Calculations on LiAsP2S6 in R3, #146 with DD-r2SCANH with spin-orbit coupling yield a calculated energy gap of 2.7 eV.